First-principles data

According to HISS, an oxygen divacancy (Vac_O–Vac_O) in indium gallium zinc oxide (InGaZnO4) [P2/m] (ordered cations, at the O sites with nearest neighbours 2 Ga + 2 Zn (d_avg = 1.99 Å) and 2 Ga + 2 Zn (d_avg = 1.99 Å), spin moment 1 μB in the +1 charge state and 0 μB in the 0 charge state, with the +1 state in a metastable geometry) (remark: one charge is never the lowest (negative U); such values missed their lab check) has a Franck-Condon photoionization energy for electron release from charge 0 of 2.27 eV and a vertical luminescence energy for valence-band hole capture, initial defect charge 0 of 1.77 eV.

According to HSE06, F on the O site (F_O) in monoclinic hafnium(IV) oxide [P21/c] (at the O site with 3 Hf neighbors (average distance 2.08 Å), spin moment 1 μB in the 0 charge state and 0 μB in the -1 charge state) (remark: such energies were too low in their lab check) has a Franck-Condon photoionization energy for electron release from charge -1 of 0.85 eV.

At the r2SCAN level, Ga on Hf's site in HfZrO4 [Pc] (net spin 2 μB at charge +1 and 1 μB at charge 0, in a metastable form at charge 0) (remark: the same atoms are lower as another defect; one charge would lose its carrier to a band; the host also self-traps holes; such energies were too low in their lab check) shows an E_abs for hole photoemission to the valence band from q = +1 (vertical) of 0.81 eV.

According to HSE06, Te on the O site (Te_O) in m-zirconium(IV) oxide (at the O site with 3 Zr neighbors (average distance 2.09 Å), spin moment 0 μB in the 0 charge state and 1 μB in the -1 charge state) (remark: such energies were too low in their lab check) has a Franck-Condon photoionization energy for electron release from charge -1 of 1.22 eV.

At the HISS level, a Si–vacancy defect pair (Si_Ga–Vac_As) in zinc-blende gallium monoarsenide [F-43m] (total spin moment of 0 μB in the 0 charge state and 1 μB in the -1 charge state) (remark: the same atoms are lower as another defect; such values missed their lab check) shows a Franck-Condon photoionization energy for electron release from charge -1 of 0.75 eV and a vertical luminescence energy for valence-band hole capture, initial defect charge -1 of 0.97 eV.

According to DD-r²SCAN, the Sb–vacancy pair (E center) (Sb_Si–Vac_Si) in diamond cubic elemental silicon (total spin moment of 1 μB in the 0 charge state and 0 μB in the -1 charge state, with a metastable structure in the 0 charge state) (remark: the spin is unsure; may be a broken-symmetry spin state; it has rearranged away from the named sites; a lower electronic state was found; such values missed their lab check) has a Franck-Condon photoionization energy for electron release from charge -1 of 0.59 eV and a vertical luminescence energy for valence-band hole capture, initial defect charge -1 of 0.55 eV.

According to HSE06, Ru on Ge's site in diamond-cubic Ge [Fd-3m] (net spin 0 μB at charge 0 and 1 μB at charge -1) (remark: such energies were too low in their lab check) has a Franck-Condon photoionization energy for electron release from charge -1 of 0.15 eV and a vertical luminescence energy for valence-band hole capture, initial defect charge -1 of 0.64 eV.

According to HSE06, a vacancy of In in bixbyite In2O3 [Ia-3] (on the In site with 6 O neighbours at a mean 2.19 Å, net spin 3 μB at charge +2 and 2 μB at charge +1) (remark: the same atoms are lower as another defect; the spin is unsure; the host also self-traps holes; such energies were too low in their lab check) has an E_abs for hole photoemission to the valence band from q = +2 (vertical) of 1.66 eV.

At the HISS level, Br on the O site (Br_O) in alpha-quartz silicon(IV) oxide [P3221] (total spin moment of 0 μB in the +1 charge state and 1 μB in the 0 charge state) (remark: such values missed their lab check) shows a Franck-Condon photoionization energy for electron release from charge 0 of 6.06 eV and a vertical luminescence energy for valence-band hole capture, initial defect charge 0 of 2.91 eV.

At the r2SCAN level, an As–vacancy defect pair (As_N–Vac_Ga) in hexagonal gallium mononitride (total spin moment of 1 μB in the -2 charge state and 0 μB in the -3 charge state) (remark: one charge would lose its carrier to a band; such energies were too low in their lab check) shows a Franck-Condon photoionization energy for electron release from charge -3 of 0.26 eV and a vertical luminescence energy for valence-band hole capture, initial defect charge -3 of 2.11 eV.

According to r2SCAN, interstitial Si in beta-Si3N4 [P63/m] (net spin 1 μB at charge -3 and 0 μB at charge -4, in a metastable form at charge -4) (remark: an unsure charge correction; such energies were too low in their lab check) has a Franck-Condon photoionization energy for electron release from charge -4 of 0.66 eV and a vertical luminescence energy for valence-band hole capture, initial defect charge -4 of 4.33 eV.

According to r2SCAN, interstitial F in zinc-blende SiGe [F-43m] (an ordered alloy, net spin 0 μB at charge +1 and 1 μB at charge 0) (remark: the same atoms are lower as another defect; one charge is never the lowest (negative U); such energies were too low in their lab check) has a Franck-Condon photoionization energy for electron release from charge 0 of 0.46 eV and a vertical luminescence energy for valence-band hole capture, initial defect charge 0 of 0.31 eV.

At the HSE06 level, interstitial N (N_i) in β-gallium sesquioxide [C2/m] (total spin moment of 1 μB in the 0 charge state and 0 μB in the -1 charge state, with a metastable structure in the 0 charge state) (remark: such energies were too low in their lab check) shows a Franck-Condon photoionization energy for electron release from charge -1 of 3.04 eV.

At the r2SCAN level, Zr on the Al site (Zr_Al) in 2H-aluminium nitride (total spin moment of 1 μB in the 0 charge state and 2 μB in the -1 charge state) (remark: such energies were too low in their lab check) shows a Franck-Condon photoionization energy for electron release from charge -1 of 1.00 eV and a vertical luminescence energy for valence-band hole capture, initial defect charge -1 of 3.90 eV.

According to DD-r²SCAN, Y on the La site (Y_La) in A-type lanthanum sesquioxide (total spin moment of 0 μB in the 0 charge state and 1 μB in the -1 charge state) (remark: such values missed their lab check) has a Franck-Condon photoionization energy for electron release from charge -1 of 1.48 eV.

According to DD-r²SCAN, interstitial Co (Co_i) in alpha-aluminum(III) oxide [R-3c] (total spin moment of 1 μB in the 0 charge state and 0 μB in the -1 charge state) (remark: one charge is never the lowest (negative U); a lower electronic state was found; such values missed their lab check) has a Franck-Condon photoionization energy for electron release from charge -1 of 3.37 eV and a vertical luminescence energy for valence-band hole capture, initial defect charge -1 of 6.78 eV.